r²SCAN predicts that La3Pd4Zn4 in Immm has an rms vibrational amplitude of lanthanum along a single axis at T = 0 K of 0.040 Å, an rms vibrational amplitude of palladium along a single axis at T = 0 K of 0.044 Å and an rms vibrational amplitude of zinc along a single axis at T = 0 K of 0.050 Å.
r²SCAN predicts that the Ca-Be compound CaBe13 in Fm-3c has a plasma frequency ω_p of 3.1 eV, an RMS Fermi speed of 0.58 ×10⁶ m/s, an electron–phonon coupling-weighted log-average phonon energy ħω_log of 55 meV, an Allen–Dynes root-mean-square phonon frequency ω_2 of 61 meV, an EPC constant λ × second moment of the phonon energy ⟨ω²⟩ of 720 meV² and a median phonon energy weighted by α²F(ω)/ω of 60 meV.